Relaxed structures from a DFT study of interstitial O near the interface of SiO2 on the polar faces of 4H-SiC

They can include metastable forms and reference structures, such as a clean host or a free molecule. Learned potentials proposed many of the starting structures, and made any amorphous part.

A periodic cell (C91H8O64Si120, net moment 2 μB), relaxed in r2SCAN:
283
Lattice="11.0972 0 0 -0.4268 11.089 0 -0.8096 0.6209 25.9901" pbc="T T T"
C 4.068 4.651 0.477
C 4.937 1.645 0.62
C 3.176 7.633 0.606
C 10.852 0.117 0.743
C 7.965 1.047 0.723
C 1.888 2.392 0.733
C 0.976 5.308 0.715
C 6.169 6.867 0.674
C 8.28 9.032 0.684
C 2.321 10.568 0.733
C 10.017 3.057 0.773
C 7.039 3.897 0.762
C 9.189 6.072 0.804
C 0.185 8.293 0.783
C 5.309 9.823 0.757
Si 3.631 2.917 1.198
Si 2.759 5.864 1.153
Si 6.598 2.182 1.33
Si 5.744 5.138 1.274
Si 7.859 7.327 1.338
Si 4.886 8.09 1.302
Si 1.897 8.826 1.319
Si 7.037 10.326 1.254
Si 4.039 11.052 1.332
Si 1.461 0.67 1.355
Si 0.61 3.585 1.37
Si 8.742 4.322 1.381
Si -0.219 6.593 1.426
Si 9.986 9.505 1.358
Si 9.637 1.37 1.483
C 3.629 2.927 3.112
C 2.754 5.856 3.111
C 1.472 0.678 3.232
C 6.598 2.158 3.219
C 0.623 3.615 3.25
C 5.736 5.121 3.178
C 7.882 7.324 3.222
C 4.894 8.069 3.182
C 1.907 8.812 3.205
C 10.001 9.526 3.238
C 7.038 10.316 3.177
C 4.04 11.047 3.207
C 9.607 1.392 3.32
C 8.74 4.361 3.254
C -0.216 6.578 3.281
Si 6.173 0.434 3.845
Si 3.192 1.215 3.8
Si 5.313 3.397 3.821
Si 2.344 4.138 3.803
Si 7.443 5.6 3.845
Si 4.452 6.348 3.808
Si 6.596 8.576 3.822
Si 3.613 9.309 3.815
Si 0.217 1.899 3.917
Si 8.302 2.635 3.881
Si 10.451 4.849 3.885
Si 1.503 7.085 3.852
Si 9.588 7.812 3.88
Si 0.622 10.035 3.858
Si 8.73 10.755 3.888
C 6.174 0.421 5.738
C 3.205 1.27 5.653
C 5.325 3.395 5.729
C 2.342 4.144 5.722
C 7.448 5.599 5.741
C 4.459 6.34 5.719
C 1.497 7.087 5.749
C 6.601 8.564 5.728
C 3.664 9.25 5.678
C 0.593 10.023 5.74
C 0.21 1.894 5.791
C 8.3 2.632 5.764
C 10.445 4.853 5.766
C 9.587 7.807 5.767
C 8.725 10.755 5.774
Si 1.54 0.662 6.415
Si 9.59 1.395 6.381
Si 6.587 2.138 6.367
Si 3.621 2.919 6.356
Si 0.643 3.624 6.374
Si 8.733 4.359 6.37
Si 5.74 5.112 6.357
Si 2.759 5.854 6.378
Si -0.208 6.58 6.373
Si 7.874 7.324 6.364
Si 4.905 8.054 6.365
Si 1.93 8.83 6.433
Si 10.01 9.531 6.398
Si 7.015 10.282 6.388
Si 4.006 11.042 6.36
O 2.485 10.583 7.156
C 5.723 5.106 8.246
C 7.856 7.325 8.243
C 9.554 1.392 8.26
C 6.577 2.134 8.258
C 3.602 2.884 8.277
C 0.633 3.634 8.261
C 8.722 4.351 8.251
C 2.757 5.823 8.284
C -0.236 6.563 8.254
C 4.875 8.048 8.27
C 10.008 9.526 8.293
C 7.02 10.27 8.288
C 1.394 0.731 8.357
C 1.863 8.685 8.367
C 4.166 11.054 8.37
Si 6.991 3.858 8.845
Si 9.151 6.1 8.837
Si 7.858 0.913 8.922
Si 10.033 3.101 8.858
Si 4.029 4.601 8.922
Si 1.045 5.345 8.919
Si 6.16 6.821 8.898
Si 0.172 8.262 8.94
Si 8.299 9.035 8.913
Si 5.337 9.74 8.947
Si 2.291 10.482 8.909
Si -0.704 11.262 8.937
Si 4.883 1.693 8.966
Si 1.898 2.418 8.95
Si 3.178 7.531 8.95
C 10.044 3.089 10.724
C 6.978 3.844 10.699
C 9.152 6.111 10.69
C 7.865 0.917 10.837
C 4.031 4.604 10.836
C 1.043 5.341 10.835
C 6.16 6.822 10.799
C 0.172 8.285 10.828
C 8.287 9.038 10.812
C 5.306 9.768 10.848
C 2.318 10.518 10.82
C -0.687 11.264 10.826
C 4.871 1.657 10.89
C 1.903 2.414 10.854
C 3.192 7.555 10.852
Si 8.725 4.348 11.122
Si 1.462 0.672 11.426
Si 5.764 5.086 11.407
Si -0.27 6.553 11.425
Si 7.874 7.292 11.409
Si 1.886 8.79 11.438
Si 9.999 9.534 11.429
Si 9.575 1.422 11.473
Si 6.599 2.162 11.471
Si 3.592 2.903 11.527
Si 0.594 3.62 11.477
Si 2.756 5.835 11.479
Si 4.896 8.048 11.492
Si 7.014 10.273 11.461
Si 4.011 10.993 11.491
C 8.73 4.332 12.847
C 1.467 0.672 13.285
C 5.806 5.074 13.29
C -0.296 6.525 13.328
C 7.892 7.265 13.308
C 1.869 8.79 13.316
C 10.005 9.553 13.298
C 7.013 10.274 13.35
C 6.611 2.171 13.404
C 0.555 3.621 13.431
C 2.774 5.851 13.385
C 4.912 8.048 13.432
C 4.012 10.975 13.415
C 9.574 1.448 13.453
C 3.575 2.917 13.487
Si 7.627 5.432 13.822
Si 8.346 2.874 13.908
Si 10.184 4.786 13.88
Si 4.545 6.292 13.948
Si 1.411 7.067 13.922
Si 9.586 7.809 13.88
Si 0.609 10.04 13.911
Si 6.16 0.422 13.984
Si 3.155 1.141 13.982
Si 0.217 1.869 14.014
Si 5.34 3.407 13.987
Si 6.654 8.522 13.99
Si 8.72 10.774 13.958
Si 2.237 4.189 14.068
Si 3.548 9.211 14.053
C 8.707 4.401 15.174
H 1.252 7.143 15.369
O 9.526 7.944 15.512
O 6.045 0.425 15.6
O 2.954 1.021 15.614
O 5.505 3.618 15.62
O 4.784 6.156 15.578
O 6.979 8.563 15.624
O 0.664 10.21 15.558
O 8.722 10.522 15.592
O 0.426 1.658 15.676
O 1.983 4.474 15.685
O 3.319 8.94 15.671
Si 1.528 0.543 16.244
Si 8.476 9.01 16.161
H 8.685 4.443 16.26
Si 5.178 4.907 16.547
H 10.397 1.752 17.102
Si 2.39 5.127 17.12
O 2.436 6.744 17.118
Si 3.075 8.24 17.131
Si 6.214 0.744 17.16
O 7.441 1.783 17.316
O 3.871 4.562 17.433
O 6.269 5.277 17.675
O 8.745 8.967 17.728
O 4.879 1.454 17.761
O 4.541 8.17 17.796
O 1.224 11.505 17.845
O 6.074 10.404 17.884
O 10.008 1.529 17.959
O 2.091 9.103 18.085
O 1.487 4.573 18.342
Si 8.598 2.155 18.385
O 8.717 3.777 18.517
O 8.943 6.484 18.706
Si 5.571 9.062 18.651
Si 8.383 7.988 18.959
Si 1.473 10.323 18.955
O 6.771 8.063 19.066
Si 4.551 2.211 19.161
O 2.988 2.595 19.292
Si 5.88 5.035 19.273
O 5.485 3.479 19.431
Si 8.7 5.077 19.488
O 0.052 10.012 19.647
Si 1.876 3.695 19.665
H 4.831 5.93 19.748
O 8.146 1.456 19.775
O 4.833 9.545 19.989
O 7.229 5.226 20.149
O 0.524 2.987 20.21
O 2.491 10.667 20.189
O 4.962 1.155 20.305
O 9.04 8.585 20.295
O 9.806 4.872 20.64
Si 4.047 10.759 20.685
Si 10.085 9.697 20.821
O 2.43 4.653 20.88
Si 8.661 1.172 21.275
Si -0.52 3.605 21.3
O 9.249 10.996 21.305
O 9.509 2.484 21.727
O 1.044 6.708 21.74
O -0.228 9.042 22.078
O 7.345 0.931 22.204
Si 1.646 5.26 22.17
O 4.517 10.66 22.233
O 0.406 4.229 22.499
Si 0.194 7.647 22.75
Si 5.62 11.527 23.064
O 9.963 6.808 23.194
O 2.533 5.533 23.496
O 5.223 1.585 23.813
O 1.147 7.92 24.036
O 8.835 4.47 24.089
O 4.103 3.713 24.198
O 2.625 1.591 24.343
O 9.771 2.044 24.305
O 5.091 5.998 24.284
O 3.943 8.189 24.252
O 6.685 8.257 24.253
O 2.388 10.122 24.311
O 8.711 10.386 24.314
O 6.162 10.664 24.306
O 0.001 11.248 24.312
Si 9.591 5.887 24.463
Si 3.686 5.192 24.586
Si 4.076 2.218 24.729
Si 2.447 8.568 24.748
Si 5.332 7.52 24.796
Si 7.321 9.679 24.822
Si 1.502 11.327 24.881
Si 9.635 11.635 24.87
Si 8.802 3.131 25.035
O 7.45 2.148 25.314
O -0.092 5.677 25.275
O 8.548 6.771 25.346
H 0.987 3.027 25.629
H 6.264 4.506 25.657
H -0.65 8.861 25.678
H 4.474 10.455 25.655

A periodic cell (C91H8O64Si120, charge +2), relaxed in r2SCAN:
283
Lattice="11.0972 0 0 -0.4268 11.089 0 -0.8096 0.6209 25.9901" pbc="T T T"
C 4.048 4.631 0.482
C 4.914 1.628 0.623
C 3.156 7.616 0.602
C 10.829 0.102 0.736
C 7.943 1.033 0.714
C 1.869 2.377 0.73
C 0.955 5.295 0.704
C 6.147 6.853 0.675
C 8.259 9.018 0.682
C 2.3 10.552 0.728
C 9.996 3.043 0.767
C 7.016 3.882 0.761
C 9.166 6.057 0.795
C 0.16 8.279 0.773
C 5.287 9.808 0.759
Si 2.739 5.846 1.136
Si 3.611 2.897 1.19
Si 7.018 10.313 1.234
Si 1.436 0.652 1.331
Si 6.577 2.167 1.318
Si 5.723 5.124 1.266
Si 7.838 7.312 1.325
Si 4.865 8.072 1.29
Si 1.873 8.807 1.293
Si 9.962 9.491 1.345
Si 4.016 11.036 1.319
Si 0.589 3.573 1.352
Si 8.722 4.308 1.366
Si -0.243 6.576 1.407
Si 9.616 1.356 1.466
C 3.606 2.901 3.13
C 2.737 5.835 3.109
C 1.437 0.66 3.221
C 6.577 2.145 3.219
C 0.605 3.603 3.243
C 8.719 4.348 3.249
C 5.715 5.105 3.181
C 7.859 7.311 3.22
C 4.87 8.057 3.184
C 1.874 8.79 3.191
C 9.979 9.513 3.239
C 7.018 10.304 3.173
C 4.014 11.027 3.22
C 9.58 1.381 3.311
C -0.241 6.562 3.268
Si 6.164 0.425 3.821
Si 3.146 1.188 3.773
Si 5.295 3.383 3.815
Si 2.326 4.12 3.795
Si 7.425 5.588 3.835
Si 4.435 6.333 3.799
Si 1.476 7.056 3.817
Si 6.579 8.564 3.808
Si 3.579 9.273 3.779
Si 0.596 10.017 3.838
Si 0.186 1.894 3.887
Si 8.282 2.627 3.868
Si 10.43 4.835 3.867
Si 9.566 7.795 3.865
Si 8.71 10.745 3.874
C 3.117 1.197 5.683
C 5.301 3.379 5.734
C 2.339 4.116 5.729
C 7.433 5.591 5.739
C 4.446 6.345 5.724
C 1.473 7.049 5.724
C 6.579 8.563 5.726
C 3.564 9.242 5.679
C 0.602 10.021 5.749
C 6.141 0.41 5.755
C 0.171 1.899 5.771
C 8.275 2.625 5.762
C 10.432 4.838 5.756
C 9.572 7.8 5.759
C 8.705 10.753 5.77
Si 3.959 11 6.111
Si 5.724 5.114 6.349
Si 4.88 8.072 6.343
Si 1.867 8.766 6.345
Si 1.431 0.667 6.361
Si 9.558 1.395 6.373
Si 6.568 2.146 6.37
Si 3.611 2.885 6.361
Si 0.632 3.623 6.369
Si 8.72 4.357 6.36
Si 2.756 5.839 6.368
Si -0.234 6.563 6.356
Si 7.857 7.321 6.353
Si 9.993 9.523 6.382
Si 7.005 10.267 6.386
C 3.577 10.893 7.917
C 8.752 4.37 8.245
C 5.727 5.13 8.246
C -0.219 6.563 8.24
C 7.864 7.335 8.241
C 1.86 8.73 8.25
C 1.402 0.693 8.264
C 9.57 1.408 8.254
C 6.63 2.181 8.271
C 3.638 2.827 8.29
C 0.661 3.625 8.257
C 2.768 5.839 8.278
C 4.873 8.134 8.269
C 10.023 9.53 8.277
C 7.081 10.281 8.298
O 4.618 11.199 8.724
Si 9.166 6.113 8.839
Si 7.905 0.94 8.948
Si 1.908 2.394 8.946
Si 10.053 3.115 8.862
Si 7.037 3.91 8.855
Si 4.042 4.621 8.936
Si 1.057 5.344 8.921
Si 6.176 6.839 8.907
Si 3.186 7.569 8.938
Si 0.166 8.265 8.91
Si 8.345 9.031 8.92
Si 2.095 10.453 8.921
Si 10.387 11.27 8.92
Si 5.024 1.885 9.104
Si 5.544 9.677 9.074
C 10.065 3.101 10.724
C 7.003 3.864 10.707
C 9.174 6.127 10.688
C 1.925 2.415 10.845
C 4.049 4.618 10.84
C 1.063 5.349 10.829
C 6.177 6.837 10.802
C 3.209 7.577 10.836
C 0.205 8.298 10.797
C 8.317 9.048 10.815
C 2.343 10.531 10.772
C -0.66 11.279 10.808
C 7.891 0.932 10.857
C 4.911 1.698 10.943
C 5.356 9.767 10.897
Si 8.754 4.365 11.135
Si 1.479 0.687 11.43
Si 5.785 5.1 11.424
Si -0.246 6.564 11.424
Si 7.899 7.302 11.422
Si 1.907 8.798 11.439
Si 10.031 9.546 11.427
Si 9.607 1.438 11.49
Si 6.652 2.192 11.526
Si 0.614 3.631 11.481
Si 2.77 5.851 11.482
Si 4.915 8.043 11.525
Si 7.069 10.288 11.508
Si 4.041 11.007 11.494
Si 3.6 2.93 11.562
C 8.753 4.343 12.857
C 1.494 0.681 13.276
C 5.828 5.087 13.298
C -0.272 6.542 13.319
C 7.914 7.276 13.311
C 1.892 8.808 13.303
C 10.032 9.565 13.289
C 6.644 2.187 13.434
C 0.579 3.633 13.425
C 2.795 5.867 13.381
C 4.933 8.056 13.443
C 7.043 10.287 13.374
C 4.032 10.986 13.401
C 9.604 1.46 13.459
C 3.592 2.933 13.499
Si 7.652 5.444 13.836
Si 8.381 2.89 13.935
Si 10.212 4.802 13.884
Si 1.433 7.083 13.922
Si 9.611 7.822 13.883
Si 0.632 10.053 13.912
Si 6.181 0.432 14.003
Si 3.176 1.151 13.989
Si 0.247 1.882 14.02
Si 5.362 3.424 14.011
Si 4.564 6.3 13.967
Si 6.68 8.529 14.009
Si 8.753 10.785 13.978
Si 2.252 4.208 14.081
Si 3.566 9.22 14.064
C 8.742 4.421 15.185
H 1.271 7.172 15.366
O 9.554 7.955 15.509
O 6.031 0.424 15.606
O 2.976 1.017 15.612
O 5.524 3.637 15.633
O 4.8 6.166 15.586
O 7.008 8.568 15.632
O 0.681 10.222 15.551
O 8.758 10.524 15.601
O 0.46 1.673 15.67
O 1.979 4.497 15.682
O 3.324 8.945 15.668
Si 8.505 9.014 16.179
Si 1.547 0.55 16.256
H 8.725 4.466 16.271
Si 5.185 4.92 16.572
H 10.426 1.803 17.147
Si 2.387 5.138 17.133
O 2.436 6.754 17.108
Si 3.079 8.248 17.141
Si 6.222 0.743 17.175
O 7.456 1.776 17.301
O 3.866 4.566 17.429
O 6.269 5.292 17.696
O 8.768 8.962 17.74
O 4.889 1.452 17.772
O 4.548 8.175 17.79
O 1.23 11.512 17.85
O 6.089 10.396 17.876
O 10.013 1.527 17.975
O 2.09 9.115 18.077
O 1.483 4.574 18.345
Si 8.597 2.153 18.39
O 8.711 3.776 18.512
O 8.946 6.478 18.702
Si 5.58 9.061 18.653
Si 8.39 7.979 18.969
Si 1.47 10.325 18.965
O 6.778 8.06 19.062
Si 4.554 2.213 19.173
O 2.99 2.598 19.285
Si 5.886 5.038 19.299
O 5.489 3.481 19.435
Si 8.705 5.073 19.49
O 0.047 10.014 19.646
Si 1.875 3.69 19.668
O 8.131 1.45 19.772
H 4.833 5.931 19.773
O 4.836 9.551 19.984
O 0.527 2.975 20.21
O 7.24 5.225 20.165
O 2.489 10.663 20.195
O 4.957 1.157 20.32
O 9.043 8.574 20.305
O 9.816 4.864 20.634
Si 4.045 10.756 20.687
Si 10.081 9.697 20.823
O 2.426 4.649 20.883
Si 8.652 1.167 21.272
Si -0.522 3.593 21.296
O 9.241 10.991 21.307
O 9.501 2.478 21.724
O 1.035 6.702 21.741
O -0.23 9.045 22.083
O 7.341 0.923 22.213
Si 1.633 5.252 22.168
O 4.511 10.645 22.236
O 0.397 4.219 22.502
Si 0.178 7.642 22.741
Si 5.613 11.514 23.06
O 9.946 6.803 23.188
O 2.515 5.527 23.502
O 5.212 1.567 23.822
O 1.12 7.907 24.043
O 8.809 4.461 24.086
O 4.088 3.697 24.205
O 2.604 1.58 24.344
O 9.749 2.029 24.301
O 5.079 5.977 24.295
O 3.926 8.17 24.25
O 6.67 8.239 24.255
O 2.379 10.108 24.312
O 8.697 10.362 24.313
O 6.146 10.654 24.314
O -0.017 11.231 24.31
Si 9.572 5.877 24.446
Si 3.668 5.177 24.577
Si 4.059 2.2 24.718
Si 2.428 8.55 24.734
Si 5.314 7.504 24.788
Si 7.303 9.662 24.811
Si 1.485 11.311 24.866
Si 9.614 11.619 24.854
Si 8.779 3.12 25.02
O 7.427 2.137 25.311
O -0.114 5.652 25.27
O 8.534 6.762 25.341
H 0.976 3.014 25.624
H 6.238 4.492 25.656
H -0.681 8.849 25.668
H 4.447 10.442 25.656

A periodic cell (C91H8O64Si120, charge +1, net moment 1 μB), relaxed in r2SCAN:
283
Lattice="11.0972 0 0 -0.4268 11.089 0 -0.8096 0.6209 25.9901" pbc="T T T"
C 4.076 4.621 0.485
C 4.939 1.628 0.625
C 6.197 6.824 0.637
C 3.185 7.607 0.591
C 7.973 1.021 0.724
C 0.987 5.285 0.715
C 8.284 9.007 0.682
C 5.313 9.802 0.747
C 2.323 10.548 0.73
C 10.861 0.095 0.75
C 1.896 2.368 0.751
C 10.027 3.032 0.776
C 7.052 3.862 0.759
C 9.204 6.043 0.803
C 0.185 8.27 0.777
Si 2.768 5.841 1.144
Si 3.635 2.889 1.215
Si 4.921 8.042 1.24
Si 7.041 10.303 1.245
Si 6.605 2.152 1.331
Si 5.76 5.105 1.258
Si 7.875 7.295 1.321
Si 1.897 8.803 1.289
Si 4.04 11.037 1.314
Si 1.466 0.647 1.362
Si 0.616 3.565 1.371
Si 8.753 4.295 1.376
Si -0.208 6.568 1.423
Si 9.988 9.483 1.357
Si 9.643 1.347 1.482
C 2.764 5.838 3.117
C 4.948 8 3.1
C 6.598 2.122 3.23
C 3.625 2.89 3.154
C 5.753 5.079 3.167
C 7.903 7.291 3.21
C 1.908 8.801 3.191
C 10.004 9.509 3.248
C 7.033 10.292 3.182
C 4.032 11.026 3.204
C 1.47 0.661 3.258
C 9.605 1.373 3.322
C 0.628 3.601 3.256
C 8.75 4.335 3.254
C -0.197 6.563 3.286
Si 3.675 9.235 3.629
Si 6.157 0.401 3.847
Si 3.182 1.175 3.843
Si 5.319 3.365 3.827
Si 2.345 4.125 3.812
Si 7.455 5.572 3.837
Si 4.478 6.303 3.781
Si 1.519 7.081 3.838
Si 6.625 8.537 3.796
Si 0.207 1.893 3.913
Si 8.3 2.614 3.88
Si 10.457 4.836 3.883
Si 9.598 7.79 3.875
Si 0.617 10.023 3.865
Si 8.722 10.739 3.888
C 3.945 8.973 5.398
C 5.313 3.352 5.738
C 2.327 4.17 5.731
C 7.458 5.575 5.737
C 4.497 6.255 5.702
C 6.674 8.521 5.711
C 6.096 0.371 5.765
C 3.135 1.257 5.763
C 0.173 1.92 5.793
C 8.28 2.619 5.767
C 10.449 4.862 5.768
C 1.533 7.145 5.759
C 9.608 7.804 5.765
C 0.533 10.07 5.778
C 8.676 10.763 5.775
O 3.121 9.773 6.192
Si 1.434 0.71 6.417
Si 9.557 1.397 6.393
Si 6.574 2.125 6.389
Si 3.592 2.958 6.394
Si 0.633 3.646 6.389
Si 8.732 4.352 6.376
Si 5.759 5.059 6.361
Si 2.782 5.871 6.388
Si -0.209 6.587 6.384
Si 7.912 7.295 6.363
Si 5.047 7.903 6.36
Si 9.943 9.545 6.407
Si 6.986 10.252 6.401
Si 4.404 0.177 6.528
Si 1.668 8.845 6.526
C 5.723 5.115 8.247
C 7.856 7.334 8.242
C 4.867 8.08 8.239
C 1.456 0.691 8.306
C 9.56 1.399 8.266
C 6.568 2.135 8.273
C 3.601 2.913 8.299
C 0.633 3.643 8.267
C 8.725 4.361 8.253
C 2.751 5.861 8.283
C -0.223 6.593 8.261
C 9.982 9.545 8.295
C 6.993 10.284 8.29
C 1.849 8.817 8.35
C 4.011 11.078 8.358
Si 9.151 6.115 8.846
Si 7.859 0.926 8.934
Si 1.895 2.424 8.947
Si 10.028 3.115 8.868
Si 6.989 3.867 8.856
Si 4.025 4.63 8.937
Si 1.043 5.359 8.929
Si 6.157 6.836 8.901
Si 3.168 7.579 8.926
Si 8.273 9.051 8.923
Si 5.293 9.802 8.93
Si -0.689 11.278 8.931
Si 4.874 1.703 9
Si 0.145 8.305 8.961
Si 2.294 10.557 8.971
C 10.037 3.106 10.728
C 6.972 3.861 10.705
C 9.147 6.129 10.693
C 7.86 0.934 10.842
C 4.023 4.628 10.841
C 1.037 5.359 10.837
C 6.149 6.845 10.794
C 3.176 7.588 10.83
C 0.164 8.306 10.832
C 8.275 9.057 10.814
C 5.288 9.798 10.833
C 2.304 10.544 10.838
C -0.686 11.286 10.82
C 4.866 1.677 10.907
C 1.893 2.426 10.85
Si 8.719 4.365 11.131
Si 1.45 0.695 11.444
Si 5.757 5.106 11.413
Si -0.277 6.569 11.434
Si 7.865 7.311 11.413
Si 9.988 9.559 11.433
Si 9.569 1.439 11.481
Si 6.596 2.181 11.486
Si 3.583 2.924 11.535
Si 0.588 3.637 11.483
Si 2.749 5.862 11.478
Si 4.884 8.075 11.484
Si 1.875 8.813 11.45
Si 7.001 10.292 11.463
Si 4.005 11.016 11.509
C 8.724 4.351 12.854
C 1.458 0.693 13.294
C 5.8 5.095 13.29
C -0.303 6.545 13.33
C 7.883 7.283 13.306
C 1.86 8.81 13.319
C 9.996 9.574 13.296
C 7.002 10.293 13.348
C 6.606 2.191 13.412
C 0.548 3.64 13.432
C 2.766 5.875 13.381
C 4.902 8.069 13.422
C 4.003 10.995 13.422
C 9.567 1.466 13.457
C 3.565 2.938 13.489
Si 7.62 5.451 13.828
Si 8.34 2.893 13.917
Si 10.178 4.806 13.886
Si 4.538 6.313 13.949
Si 1.404 7.087 13.929
Si 9.577 7.829 13.881
Si 0.599 10.061 13.918
Si 6.152 0.44 13.992
Si 3.147 1.162 13.991
Si 0.209 1.889 14.024
Si 5.333 3.428 13.993
Si 6.644 8.54 13.989
Si 8.709 10.792 13.962
Si 2.229 4.212 14.071
Si 3.54 9.229 14.059
C 8.701 4.422 15.18
H 1.243 7.162 15.375
O 9.515 7.962 15.509
O 6.038 0.437 15.604
O 2.945 1.04 15.62
O 5.498 3.642 15.621
O 4.778 6.178 15.575
O 6.967 8.578 15.62
O 0.654 10.23 15.562
O 8.709 10.536 15.592
O 0.419 1.679 15.681
O 1.971 4.499 15.682
O 3.313 8.952 15.671
Si 8.463 9.024 16.165
Si 1.518 0.562 16.254
H 8.68 4.464 16.265
Si 5.17 4.93 16.551
H 10.396 1.777 17.12
Si 2.379 5.145 17.124
O 2.423 6.761 17.116
Si 3.068 8.255 17.136
Si 6.211 0.75 17.168
O 7.434 1.792 17.321
O 3.86 4.58 17.429
O 6.26 5.299 17.678
O 8.733 8.974 17.73
O 4.872 1.45 17.768
O 4.535 8.18 17.796
O 1.639 0.432 17.852
O 6.077 10.406 17.881
O 9.999 1.534 17.969
O 2.086 9.123 18.084
O 1.478 4.585 18.344
Si 8.589 2.162 18.392
O 8.709 3.785 18.52
O 8.936 6.491 18.709
Si 5.566 9.069 18.652
Si 8.373 7.993 18.961
Si 1.465 10.337 18.96
O 6.761 8.067 19.07
Si 4.544 2.219 19.163
O 2.98 2.602 19.282
Si 5.872 5.046 19.276
O 5.479 3.488 19.421
Si 8.692 5.084 19.492
O 0.046 10.017 19.65
Si 1.869 3.699 19.661
O 8.138 1.46 19.782
H 4.82 5.937 19.754
O 4.827 9.562 19.987
O 0.516 2.993 20.207
O 7.221 5.235 20.153
O 2.483 10.68 20.195
O 4.952 1.172 20.317
O 9.03 8.593 20.297
O 9.796 4.876 20.646
Si 4.04 10.771 20.685
Si 10.078 9.701 20.821
O 2.43 4.646 20.883
Si 8.659 1.175 21.278
Si -0.528 3.608 21.298
O 9.249 10.999 21.315
O 9.504 2.487 21.735
O 1.049 6.704 21.736
O -0.237 9.037 22.078
O 7.347 0.928 22.216
Si 1.642 5.253 22.168
O 4.509 10.663 22.235
O 0.399 4.229 22.501
Si 0.192 7.641 22.739
Si 5.624 11.513 23.064
O 9.97 6.793 23.195
O 2.523 5.523 23.503
O 5.237 1.561 23.846
O 1.146 7.915 24.029
O 8.842 4.449 24.096
O 4.092 3.689 24.193
O 3.957 8.163 24.244
O 6.705 8.229 24.233
O 2.623 1.573 24.347
O 9.788 2.023 24.311
O 5.093 5.961 24.264
O 2.409 10.105 24.316
O 8.719 10.364 24.32
O 6.165 10.634 24.3
O 0.007 11.214 24.313
Si 9.605 5.865 24.457
Si 3.683 5.169 24.576
Si 4.074 2.199 24.729
Si 2.457 8.544 24.727
Si 5.352 7.483 24.763
Si 7.327 9.653 24.809
Si 1.507 11.304 24.872
Si 9.643 11.612 24.869
Si 8.814 3.108 25.034
O 7.466 2.118 25.319
O -0.08 5.649 25.277
O 8.566 6.75 25.348
H 1.001 3 25.645
H 4.481 10.461 25.644
H 6.279 4.462 25.654
H -0.664 8.835 25.673
